full-Heusler TiFe$_{2}$Si by HSE06 hybrid DFT -> formation enthalpy -0.32 eV per atom
PtPb$_{3}$SeTe$_{3}$ (No. 160) by GFN1-xTB (tight binding) (remark: doubtful: it relaxed to a cell whose proportions differ from the given one's by over 8%) -> average volume per atom 26.3 Å3/atom
InGaSe$_{2}$ (No. 156) by BEEF-vdW (remark: without LO-TO splitting) -> highest phonon wavenumber at q = 0 (without LO–TO splitting) 254 1/cm
WV$_{2}$Si$_{6}$ (No. 21) by r2SCAN meta-GGA -> Debye temperature (elastic) 714.3 K
Ag$_{3}$PS$_{4}$ (silver tetrathiophosphate) (No. 215), +1.5% (111) biaxial strain, out-of-plane dimension fixed by PET-MAD-S 1.6 (machine-learned potential) -> lowest Γ-point phonon frequency excluding acoustic modes (imaginary reported as negative) 28.74 1/cm
CaGaPO (No. 156) by r2SCAN meta-GGA -> computed lowest direct band-gap energy E$_{dir}$ 2.886 eV
Nb3B2 (P4/mbm) by r2SCAN meta-GGA -> lowest Γ-point phonon frequency excluding acoustic modes (imaginary reported as negative) 192.6 1/cm
Ba$_{2}$SeTe (No. 166) by MS0 -> computed lowest direct band-gap energy E$_{dir}$ 2.497 eV
RbGaGeBr$_{6}$ (No. 149) by DFT (PBEsol) -> formation enthalpy -1.06 eV per atom
Ba$_{2}$SrAu (No. 123) by r2SCAN+SOC -> formation enthalpy -0.40 eV per atom
NbMn$_{4}$Al (No. 216) by MACE-MPA-0 (machine-learned potential) -> Hill-averaged shear modulus G$_{H}$ 77.64 GPa, modulus of elasticity (Hill average) 206.1 GPa, elastic stiffness coefficient c$_{11}$ 288.8 GPa, elastic stiffness coefficient c$_{12}$ 154.4 GPa, elastic stiffness coefficient c$_{44}$ 85.50 GPa, ν (Hill average) 0.328
Ca$_{2}$GeTe$_{3}$ (No. 164) by DFT-LDA -> effective mass of electrons 0.39 m_0
SrLa2HfO6 (R3) by MACE-MPA-0 (machine-learned potential) -> Hill-averaged shear modulus G$_{H}$ 47.54 GPa, modulus of elasticity (Hill average) 124.2 GPa, elastic stiffness coefficient c$_{11}$ 205.7 GPa, elastic stiffness coefficient c$_{12}$ 106.2 GPa, elastic stiffness coefficient c$_{13}$ 63.69 GPa, elastic stiffness coefficient c$_{33}$ 128.8 GPa
CdHgZn2S4 (Cm), at 4 GPa by HSE06 hybrid DFT -> computed VBM–CBM gap 2.15 eV
Cs$_{2}$RbKCl$_{4}$ (No. 10) by r2SCAN+D3(BJ) -> relative permittivity ε$_{r}$ (electronic contribution, averaged over directions) 2.329, zero-frequency electronic refractive index (directional average) 1.526
Cs$_{2}$TeCl$_{4}$IBr (No. 107) by mBEEF -> effective mass of electrons 0.63 m_0
ZrAuGa$_{2}$ (No. 123) by DFT (PBEsol) -> average volume per atom 17.1 Å3/atom
Ti$_{2}$Mo$_{3}$WC$_{3}$ (No. 156) by r2SCAN meta-GGA -> 300 K lattice-scattering resistivity in the basal plane 22.16 μΩ·cm, c-axis ρ$_{e}$-ph at 300 K 27.90 μΩ·cm, λ$_{e}$-ph 0.361, electronic mean free path at T = 300 K 6.181 nm
Sc$_{2}$Ni$_{2}$Si (No. 71) by RPA@r2SCAN -> formation enthalpy -0.66 eV per atom
Cu2Al (I4/mmm), on the lattice of Au2Al by r2SCAN meta-GGA (remark: without LO-TO splitting) -> highest phonon wavenumber at q = 0 (without LO–TO splitting) 148 1/cm
NbTiSi (No. 139) by PET-OMat-S (machine-learned potential) -> formation enthalpy -0.62 eV per atom
LaInSi (No. 47) by DFT (PBEsol) -> density of states within about 0.2 eV of the Fermi energy 0.347 states/eV per atom, Drude plasma energy ħω_p averaged over directions 2.864 eV, ρ$_{0λ}$ averaged over transport directions 33.36 10⁻¹⁶ Ω m²
stannite CZGS (No. 121), under uniaxial strain of +2.4% in the [001] direction by HISS -> lowest Γ-point phonon frequency excluding acoustic modes (imaginary reported as negative) 86.77 1/cm
ZnZrO$_{3}$ (zinc zirconate) (No. 148) by PET-OMat-S (machine-learned potential) -> K$_{0}$ 148 GPa